DFT results

HSE03 run on NbPdGe in P-62m finished: volume = 15.8 Å³/atom